Calculations on the point defect Ni_i in α-GeSe (space group Pnma, No. 62) with HSE06 (remark: a lower state may be missing; less sure for a partly filled d or f shell; a charge may not be stable; this method missed its lab check) yield a transition level above valence band (+2/+1) of 0.29 eV and a transition level below conduction band (+2/+1) of 1.06 eV.
With r2SCAN+rVV10, we obtain for the reaction N-H* + AlMe2(OiPr) → N-AlMe(OiPr)* + CH4 (first ligand exchange) on AlN(10-10) fully covered by NH2 on the top Al sites and H on the top N sites, one per site (periodic surface cell, 0.93 nm²) (remark: other bonds change too) a length of the new Al-N bond in the product of 1.81 Å.
Calculations on an O atom (bonded to 2 In, 1 Ga and 1 Zn at 1.83 to 2.40 Å) in amorphous InGaZnO4 (cooled at 270 K/ps) (defect-free, quenched sample 6) with r²SCAN (remark: such values missed their lab check; a learned potential made the glass) yield a quadrupole coupling C_Q of ¹⁷O of 2.47 MHz and a field-gradient asymmetry η of 0.85.
With HSE06 ΔSCF, we obtain for an O atom (bonded to 2 Si at 1.60 Å with an angle of 140°; 6.0 Å into the amorphous SiO2 from the interface) in a stack of amorphous SiO2 on β-Ga2O3(-201) (remark: atoms' shifts narrowly missed their lab check; one small model of the interface; includes this model's interface dipole) a core-level O 1s binding-energy shift (relative to the mean line inside the β-Ga2O3) of 1.27 eV.
With transition-state theory on rev-vdW-DF2//r2SCAN+rVV10, we obtain for the reaction H* + H* → H2(g) (recombinative desorption) at the two atoms of one dimer (Si-H and Sn-H) on (001)-(2×1) surface of Si, clean away from the reaction site (periodic surface cell, 2.36 nm²) (remark: r2SCAN+rVV10 missed its lab check on barriers; the surface rearranged as it relaxed) a log10 of the rate constant of crossing the barrier in s⁻¹ (400 °C) of 3.5, a log10 of the rate constant of crossing the barrier in s⁻¹ (600 °C) of 5.8, a log10 of the rate constant of crossing the barrier in s⁻¹ (800 °C) of 7.2 and a log10 of the rate constant of crossing the barrier in s⁻¹ (1000 °C) of 8.2.
Calculations on H_i–Al_Si in Si2N2O (space group Cmc21, No. 36) (charge +1, spin 1/2, about C1 symmetry, nucleus: N with 2 Si at 1.77 Å and 1 Al at 1.88 Å, with the most spin) with DD-PBE0 on HSE06 geometries yield an isotropic ¹⁴N hyperfine coupling a of 25.8 MHz, an axial ¹⁴N hyperfine coupling b (A∥ = a + 2b) of 37.9 MHz, a quadrupole coupling eQVzz/h of ¹⁴N of 4.95 MHz and a net spin on the atom (in its Voronoi cell) of 0.808 electrons.
With HSE06 ΔSCF on r2SCAN+rVV10 geometries, we obtain for a C atom (in C5H2F6O2; bonded to 2 C and O) of reacted hexafluoroacetylacetone (enol) (turned into C6H5F6O2 (with CH3 from the slab, on Si)) on amorphous SiO2 with 4.1 Si-CH3 per nm² (coverage 0.69 per nm²) (remark: its lab check passed, but had no case like this; one small patch, and a learned potential made the glass; other products may be lower) a core-level C 1s binding energy (from the vacuum level of the adsorbate-free surface, calibrated to one measured line) of 292.15 eV.
Calculations on an N atom (in H3NSi3; bonded to 3 Si, and to Ru of the surface) of reacted trisilylamine (split into H6NSi3 (on Ru) and 3 × H (on Ru)) on clean (0001) surface of ruthenium (at a coverage of 0.99/nm²) with r2SCAN ΔSCF on r2SCAN+rVV10 geometries (remark: its lab check passed, but had no case like this; other products may be lower) yield a core-level N 1s binding energy (from the Fermi level, calibrated to one measured line) of 397.22 eV.
Calculations on an unsupported 8-cation-layer (011) slab cleaved from ferroelectric o-ZrO2 (Pca21) (c as polar axis, positive polar surface functionalized with NH2⁻ and negative one with H⁺, areal density 1 per 38 Å² each) with r2SCAN+rVV10 (remark: not checked against measurements; sensitive to the arrangement of H; the k-mesh can miss a band edge) yield an electron affinity (from the bulk band edge, polarization's positive face) of 2.58 eV and an electron affinity (from the bulk band edge, polarization's negative face) of 1.74 eV.
Calculations on ion-pair production in the gas phase (e + SnOI → SnI⁺ + O⁻ + e) with ωB97M-V//ωB97X-D3(BJ) (remark: not checked against measurements) yield a thermochemical threshold energy at 0 K of 8.89 eV.
Calculations on acac-covered Mo(111) (1.55 nm² cell, acac: acetylacetonate) with RPBE//rev-vdW-DF2 (remark: not checked against measurements; a forced packing, past saturation) yield a mean formation energy per adsorbate (4.5 per nm², against CH4(g), H2O(g) and H2(g)) of 6.61 eV.
With r2SCAN + spin-orbit coupling, we obtain for SrPdAs (space group P63/mmc, No. 194) (r2SCAN-optimized geometry) a product ρλ of resistivity and mean free path (constant mean free path, along a) of 11.8 ×10⁻¹⁶ Ω m², a product ρλ of resistivity and mean free path (constant mean free path, along c) of 105 ×10⁻¹⁶ Ω m² and a product ρλ of resistivity and mean free path (constant mean free path, from the conductivity's mean over directions) of 16.7 ×10⁻¹⁶ Ω m².